DFT results

crystal & space group & case & method & remark & result \\
\hline
H interstitial near where HfO$_{2}$ meets the (110) face of GaAs & - & 0.2 Å into the GaAs from interface 2, the lower (110) face of GaAs against HfO2, bonded to 1 O at charge +1, bonded to 2 Hf at charge -1 & HISS & one site in one model; its depth differs with its charge; the same calculation in HSE06 missed its lab check & Fermi level position above the GaAs VBM where the stable charge state changes between +1 and -1 0.79 eV \\
the reaction Si2Cl6* → 2 SiCl3* on Si-terminated CoSi2(111) precovered with 2.7 (EtCp) per nm² & - & 1.49 nm² cell & r2SCAN+rVV10//rev-vdW-DF2 & the same calculation in rev-vdW-DF2 missed its lab check on clean surfaces' barriers; only an estimate, as no saddle converged & activation energy (E$_{a}$) relative to the adsorbed reactant state 3.22 eV; E$_{TS}$ − E(gas-phase reactant) 2.76 eV \\
water attack with NH$_{3}$ assistance cleaving the Si–O bond in Si(OH)$_{2}$–O of the cyclic SiO$_{2}$ model Si(OH)$_{2}$O(SiH$_{2}$O)$_{4}$, aqueous & - & 3 added explicit waters, c(etchant) = 1 mol/L, along the associative path & LC-ωPBE-D3(BJ)/SMD//B3LYP-D4 & this method missed its lab check & maximum Gibbs energy rise from the reactants or any minimum to a later transition state at 25 °C 60.0 kJ/mol; common logarithm of the transition-state theory (TST) rate per bond per second in 1 molar etchant at 25 °C 2.3 \\
a single Cr adatom at an A step (with a square microfacet) of Al(111) & - & - & transition-state theory on RPBE with r2SCAN+rVV10's prefactor & the same calculation in r2SCAN+rVV10 missed its lab check on barriers & k$_{hop}$,down per path (T = 25 °C) 1.9e+06 s⁻¹; k$_{hop}$,down per path (T = 100 °C) 3.2e+07 s⁻¹; k$_{hop}$,down per path (T = 250 °C) 8.1e+08 s⁻¹; k$_{hop}$,down per path (T = 400 °C) 4.8e+09 s⁻¹ \\
cubic BN (F-43m) with C/(C+B) = 6.25% (5.3×10²¹ cm⁻³) & - & periodic dopant array, charge state q = 0, cell fixed to the undoped r2SCAN lattice, local symmetry 3m & r²SCAN & not checked against measurements & mean stress-free linear lattice strain 0.198 %; linear lattice strain per unit dopant concentration 0.37 Å^3; computed lattice-strain component of ΔE$_{g}$ upon doping -0.008 eV \\
HfSiO4 & I41/amd & La on Hf's site next to Si on Hf's site, charge -1 & r²SCAN & such values missed their lab check, which had only other elements & initial-state chemical shift of the hafnium 4f binding energy for one atom 5.1 Å from the centre of the defect, referenced to the perfect lattice -0.74 eV \\
ferroelectric orthorhombic (Pca2_1) Hf$_{0.5}$Zr$_{0.5}$O$_{2}$(111) sandwiched between short-circuited Pt(111) electrodes & - & 6 cation planes thick, ordered alloy, fcc Pt strained to fit the film, abrupt single-domain model, polarization counted from cubic fluorite, with 1/2 O added and 1/2 H added for each outermost cation at its top interface, at the top electrode & TASK on r2SCAN+rVV10 geometries & the same calculation in r2SCAN+rVV10 missed its lab check; an electrode reconstructed; includes any change in the interface's bonding & Φ$_{n}$(P away from electrode) − Φ$_{n}$(P toward electrode) 0.22 eV \\
Cu$_{2}$Al$_{3}$ & No. 164 & free-standing 0.99 nm diameter [10-10] nanowire, 38 atoms per unit cell, composition Al$_{22}$Cu$_{16}$, T = 300 K, transport along the wire axis & RPBE on rescaled r2SCAN geometries & not checked against measurements; run without spin, though it may be magnetic & ballistic conductance 5.74 G₀; ballistic conductance per unit cross-sectional area 0.551 ×10¹⁵ S/m²; (G$_{bal}$/A)/(G$_{bal}$/A)_bulk 0.890; conductivity relative to bulk at the same constant relaxation time 0.286 \\
gas-phase ion-pair formation e⁻ + Co(NH2)(cod) → Co(NH2)⁻ + cod⁺ + e⁻ & - & cod: 1,5-cyclooctadiene & PBE0-D3(BJ)//ωB97X-D3(BJ) & not checked against measurements & thermodynamic energy threshold E$_{thr}$ at 0 K 9.48 eV \\
α-AlF$_{3}$ & No. 167 & substitutional Re impurity at the Al site & r²SCAN & this charge state isn't settled & Re–F nearest-neighbour bond length for charge 0 2.01 angstrom; magnitude of the Re displacement from its lattice site for defect charge 0 0.00 angstrom; Re–F nearest-neighbour bond length for charge -1 2.09 angstrom; magnitude of the Re displacement from its lattice site for defect charge -1 0.00 angstrom; Re–F nearest-neighbour bond length for charge -2 1.95 angstrom; magnitude of the Re displacement from its lattice site for defect charge -2 1.04 angstrom \\
MgO & - & substitutional Re impurity at the Mg site, charge +2, spin 3/2, about Oh symmetry, nucleus: Mg with 6 O at 2.05 to 2.15 Å, 3.04 Å from the atom with the most spin, mean of 12 alike & PBEsol on HSE06 geometries & the isotropic part lacks core polarization & ²⁵Mg isotropic hyperfine coupling constant -0.82 MHz; ²⁵Mg axial hyperfine parameter b (A∥ = a + 2b) -0.16 MHz \\
H2O adsorbed on Rh(211) precovered with 1.7 (EtCp) per nm² & - & 1.78 nm² cell & optB88-vdW//rev-vdW-DF2 & the same calculation in rev-vdW-DF2 missed its lab check on clean surfaces; the clean surface's cell may differ in width & E$_{ads}$ − E$_{ads}$(clean surface), positive if weaker 0.03 eV \\